| Formula | Symmetry | Theory | Number of electrons in occupied 6d states per Pa atom | Centre of gravity of the occupied Pa 6d states with respect to the Fermi energy [eV] | Number of electrons in occupied 5f states per Pa atom | Centre of gravity of the occupied Pa 5f states with respect to the Fermi energy [eV] | Number of electrons in occupied 4d states per Pd atom | Centre of gravity of the occupied Pd 4d states with respect to the Fermi energy [eV] |
|---|---|---|---|---|---|---|---|---|
| Li2PaPd5 | I4/mmm | r²SCAN | 3.2 | -3.76 | 1.6 | -2.67 | 9.2 | -3.49 |